Calculated properties

Calculations on interstitial F in Al8SbAs7 (space group F-43m) (alloy with an ordered atomic arrangement) with HSE06 (remark: a lower state may be missing; may be too deep; a charge may not be stable; this method missed its lab check) yield an acceptor ionization energy (1-/0) of 0.28 eV and a (1-/0) acceptor level below the conduction band of 1.39 eV.
With RPBE on rescaled r2SCAN geometries, we obtain for a free-standing 0.87 nm thick (111) film of TiSi2 (space group Fddd) (with a the shortest axis and c the longest, 14 atomic layers, both faces Si-terminated and cut 0.28 Å above the next Si layer, with 4.4 F atoms/nm² adsorbed in an ordered layer on the top face, 300 K, current along [1-10]) (remark: not checked against measurements) a ballistic-limit G/W of 4.04 G₀/nm, a specific ballistic conductance Gb/A of 0.357 ×10¹⁵ S/m², an area-normalized ballistic conductance relative to bulk of 0.582 and a conductivity relative to bulk at the same constant relaxation time of 0.306.
With r2SCAN+rVV10, we obtain for a free-standing (100) film of 6 cation layers cut from polar orthorhombic (Pca21) Hf0.5Zr0.5O2 (polar axis c, Hf and Zr in alternate planes, 1×2 cell, bare, doped with 1 Ca for Hf and 1 O vacancy per 51 Å² cell, dopants in the outermost cation layer at the face with the lower vacuum level before doping) (remark: this method missed its lab check; the doped film is only metastable with the dopants in the middle; includes a rearrangement of a face with the dopants in the middle) a segregation energy of Ca from the film's middle, negative if favorable of -1.489 eV per Ca.
Calculations on the reaction Hf(NH3)Cp2Cl* → Hf(NH3)Cp2* + Cl* on Hf/N-terminated HfN(100) with rev-vdW-DF2 (remark: this method puts whole depositions too far uphill) yield a reaction energy with each species adsorbed separately of -1.04 eV.